Compound & Space group & Case & Functional & Remark & Result \\
\hline
Si(100)-(2×1) slab with one OH at the same end of every dimer in a row and one H at the opposite end & - & S atom (in a molecule with no bond to the surface; bonded to H and C; accepting an H bond from O, donating an H bond to O) of intact adsorbed HexSH, at a coverage of 0.85/nm² & r2SCAN on r2SCAN+rVV10 geometries & the surface is metastable, as it has a lower form & ground-state partial charge on S from Bader analysis -0.09 e; Q$_{Bader}$ of S (final state, incl. core-hole charge) -0.04 e; Bader electrons gained by the adsorbate upon core-hole creation (overestimates the charge transfer) 0.13 \\
cubic Ni & #225 & S at a vacancy trap site, FM order, CN(S–Ni) = 12 & RPBE & - & S Bader charge -0.59 e; S Bader volume 14.2 Å3; local magnetic moment on S 0.05 Bohr magnetons; total magnetic moment change ΔM with respect to the pristine host -2.1 Bohr magnetons \\
single S atom inserted into amorphous W$_{2}$N & - & in one cell, at the most stable site, with nearby atoms W 2.37, W 2.40, W 2.44, W 2.54, W 2.55, N 2.61, N 2.63, W 2.71 Å away & r²SCAN & a most stable site has a host atom moved to another place, and a lower one may have been missed; a learned potential made the glass & net Bader charge of the sulfur atom -0.97 e; approximate partial volume of S 13.1 Å3; maximum host-atom displacement (N atom) 2.50 Å \\
pristine Al(111) & - & S atom (in F3S, which has no bond to the surface; bonded to 3 F) of reacted SF6 (split into F3S (with no bond to the surface) and 3 × F (on Al)), at a coverage of 0.91/nm² & r2SCAN on r2SCAN+rVV10 geometries & other products may be lower; a charge-transfer final state, so the main line may lie higher & Q$_{Bader}$ of S (final state, incl. core-hole charge) 1.37 e; Bader electrons gained by the adsorbate upon core-hole creation (overestimates the charge transfer) 1.05 \\
cubic SZn & - & v$_\text{Zn}$ center, net charge -2 e & r²SCAN & - & mean Bader charge on 4 S atoms at 2.2 Å from the defect centre -0.89 e; mean Bader charge on 12 Zn atoms at 3.7 Å from the defect centre 0.93 e \\
hydroxylated anatase TiO2(001), with 4.7 terminal OH per nm² & - & S atom (bonded to H and C, and to Ti of the surface) of intact adsorbed MeSH, coverage 0.78 per nm² & r2SCAN on r2SCAN+rVV10 geometries & the real surface's full reconstruction is left out & ground-state partial charge on S from Bader analysis 0.11 e; Q$_{Bader}$ of S (final state, incl. core-hole charge) -0.02 e; Bader electrons gained by the adsorbate upon core-hole creation (overestimates the charge transfer) 0.20 \\
2H-MoS$_{2}$ & - & Se$_\text{S}$-Re$_\text{Mo}$ pair, polytype 2H, measured unit-cell dimensions, charge q = -1 & r²SCAN & - & Bader atomic charge at a single S site (distance to defect centre: 3.4 Å) -0.57 e; Bader atomic charge at a single Mo site (distance to defect centre: 3.5 Å) 1.24 e; Bader atomic charge at a single S site (distance to defect centre: 3.6 Å) -0.64 e; Bader atomic charge at a single Mo site (distance to defect centre: 3.9 Å) 1.23 e; Bader atomic charge at a single Mo site (distance to defect centre: 4.0 Å) 1.27 e; Bader atomic charge at a single S site (distance to defect centre: 4.1 Å) -0.64 e \\
OH-covered β-Ga$_{2}$O$_{3}$(010) (terminal hydroxyl density 5.8 nm⁻², bridging hydroxyl density 5.8 nm⁻²) & - & S atom (in SH; bonded to H, and to Ga of the surface; accepting an H bond from O) of the adsorbed product of the step OH* + H2S → SH* + H2O, at a coverage of 0.73/nm² & r2SCAN on r2SCAN+rVV10 geometries & the product may have lower forms & ground-state partial charge on S from Bader analysis -0.50 e; Q$_{Bader}$ of S (final state, incl. core-hole charge) -0.29 e; Bader electrons gained by the adsorbate upon core-hole creation (overestimates the charge transfer) 0.36 \\
an extra S atom in amorphous MoN & - & in one cell, at the most stable site, with nearby atoms Mo 2.32, Mo 2.41, Mo 2.53, Mo 2.58, N 2.63, N 2.64 Å away & r²SCAN & a most stable site has a host atom moved to another place, and a lower one may have been missed; a learned potential made the glass & net Bader charge of the sulfur atom -0.80 e; approximate partial volume of S 11.7 Å3; maximum host-atom displacement (N atom) 2.95 Å \\
tetragonal Si$_{2}$W & #139 & diffusion of interstitial S, S surrounded by 4 Si and 2 W at the rate-determining saddle point for three-dimensional diffusion & r²SCAN & - & S Bader charge -1.94 e; S Bader volume 16.1 Å3 \\
hexagonal NTa & #187 & S$_\text{i}$ center, most stable configuration, S on the site of a displaced N atom, 6 Ta and 4 N neighboring S, host N left off lattice positions & r²SCAN & - & S Bader charge -1.17 e; S Bader volume 13.4 Å3 \\